a-Ta₀.₆Ti₀.₄O₁.₉₇N₀.₂₂/4H-SiC insulator-semiconductor interface by r²SCAN (remark: a learned potential made the glass) => insulator density 5.887 g/cm³, insulator's optical permittivity 4.586
amorphous Zr0.6La0.4O1.8 on 4H-SiC by r²SCAN (remark: a learned potential made the glass) => insulator density 5.689 g/cm³, insulator's optical permittivity 4.387
a-P₀.₉Ti₀.₁O₂.₄₅/Ge₇Sn insulator-semiconductor interface by r²SCAN (remark: a learned potential made the glass; this method failed its lab check) => insulator density 1.925 g/cm³, insulator's optical permittivity 2.111
amorphous La0.9Tm0.1O1.5 on AlGaAs2 by r²SCAN (remark: a learned potential made the glass; this method failed its lab check) => insulator density 6.161 g/cm³, insulator's optical permittivity 4.082
amorphous Nd0.7P0.3O1.8 on GaN by r²SCAN (remark: a learned potential made the glass) => insulator density 5.494 g/cm³, insulator's optical permittivity 3.386
a-Y₀.₇Nb₀.₃O₁.₈/4H-SiC insulator-semiconductor interface by r²SCAN (remark: a learned potential made the glass) => insulator density 4.905 g/cm³, insulator's optical permittivity 4.041
amorphous Zr0.9Mg0.1O1.9 on GaN by r²SCAN (remark: a learned potential made the glass) => insulator density 5.199 g/cm³, insulator's optical permittivity 4.479
amorphous Si0.9Be0.1O1.9 on GaN by r²SCAN (remark: a learned potential made the glass) => insulator density 2.239 g/cm³, insulator's optical permittivity 2.160
a-SiZnO₃/InGaAs₂ insulator-semiconductor interface by r²SCAN (remark: a learned potential made the glass; this method failed its lab check) => insulator density 3.373 g/cm³, insulator's optical permittivity 2.612
a-In₀.₈Ti₀.₂O₁.₆/GaN insulator-semiconductor interface by r²SCAN (remark: a learned potential made the glass) => insulator density 5.986 g/cm³, insulator's optical permittivity 4.390
a-Ba₀.₆Zr₀.₄O₁.₄/GaN insulator-semiconductor interface by r²SCAN (remark: a learned potential made the glass) => insulator density 5.021 g/cm³, insulator's optical permittivity 3.519
a-Al₀.₆Si₀.₄O₁.₇/Ge insulator-semiconductor interface by r²SCAN (remark: a learned potential made the glass; this method failed its lab check) => insulator density 2.423 g/cm³, insulator's optical permittivity 2.313
a-ZrO₁.₇₁N₀.₁₉/SiGe₃ insulator-semiconductor interface by r²SCAN (remark: a learned potential made the glass; this method failed its lab check) => insulator density 5.186 g/cm³, insulator's optical permittivity 4.748
a-Al₀.₆Lu₀.₄O₁.₅/GaSb insulator-semiconductor interface by r²SCAN (remark: a learned potential made the glass; this method failed its lab check) => insulator density 5.658 g/cm³, insulator's optical permittivity 3.026
a-Mg₀.₆Nb₀.₄O₁.₆/GaN insulator-semiconductor interface by r²SCAN (remark: a learned potential made the glass) => insulator density 3.786 g/cm³, insulator's optical permittivity 3.483
a-ZrO₂/3C-SiC insulator-semiconductor interface by r²SCAN (remark: a learned potential made the glass; this method failed its lab check) => insulator density 5.262 g/cm³, insulator's optical permittivity 4.525